Calculated properties

Q: What does the RPA on a second structure type (on r2SCAN's orbitals) give for sodium calcium antimonide (NaCaSb) in Pnma, orthorhombic?
A: The ΔE_RPA (ZrBeSi-type phase − this phase) is -30 meV per atom.